PtCeCl6 [#12] | r2SCAN+rVV10 | m_e* (DOS) 48 mₑ | conduction band effective density of states N_c at 300 K 8.4e+21 cm⁻³ | ΔE to next CB 0.01 eV | effective hole mass 2.2 mₑ | hole DOS effective mass 13 mₑ | N_v at 300 K 1.2e+21 cm⁻³
Sb6O13 [Imm2] | DFT (r2SCAN) | calculated change in the smallest direct energy gap per unit volumetric strain -11.5 eV | bulk modulus of elasticity 126 GPa
TaIrCsO6 [#74] | DFT (r2SCAN) | Weiss constant θ 35 K
CuLuFrS3 [#63] | r2SCAN+rVV10 | electronic DOS at the Fermi energy 0.51 per eV per atom
InLi2SbS4 [#10] | DFT (r2SCAN) | effective mass of electrons 0.51 mₑ
RbFr2AsCl6 [#225] | r2SCAN+rVV10 | E_hull 39 meV/atom | crystallographic density D_x 4.02 g/cm³ | formation energy with SOC -1.748 eV atom⁻¹
Sr2SnO9P2 [#15] | DFT (r2SCAN) | average Bader volume per Sr atom 16.5 Å³ | average Bader volume per Sn atom 9.8 Å³ | average Bader volume per P atom 2.8 Å³ | average Bader volume per O atom 14.4 Å³
YCeO2S [#156] | DFT (r2SCAN) | ab-plane effective electron mass 2.6 mₑ | electron effective mass along c 2.8 mₑ